DFT results

According to r2SCAN, the La-In-Ga compound La3In2Ga4 (space group C2/m, no. 12) has a n(In 5p) per atom summed over filled states of 2.1, a centre of gravity of the occupied In 5p states with respect to the Fermi energy of -2.22 eV, a n(Ga 4s) per atom summed over filled states of 1.0, a centre of gravity of the occupied Ga 4s states with respect to the Fermi energy of -6.63 eV, a n(Ga 4p) per atom summed over filled states of 2.2 and a centre of gravity of the occupied Ga 4p states with respect to the Fermi energy of -2.25 eV.
According to r2SCAN+U, Ba2FeNbO6 (space group P63/mmc) has a n(O 2p) per atom summed over filled states of 5.1 and a centre of gravity of the occupied O 2p states with respect to the top of the valence band of -2.60 eV.